We ran PET-OMAD-S (machine-learned potential) on Zr3AlSe (Cmcm) (remark: without LO-TO splitting) and found that its highest Γ-point phonon frequency is 352 cm⁻¹.

When plutonium disilicide (#191) is calculated with DFT (r2SCAN) (remark: not the ground state; doubtful: the cell isn't fully relaxed; without LO-TO splitting), the highest Γ-point phonon frequency is 424 cm⁻¹.

We ran DFT-PBEsol on intermetallic YRu2Cd3 (#191) (remark: without LO-TO splitting) and found that its highest Γ-point phonon frequency is 270 cm⁻¹.

We ran hybrid DFT (HSE06) on intermetallic Nb2VCr (#123) (remark: without LO-TO splitting) and found that its highest Γ-point phonon frequency is 285 cm⁻¹.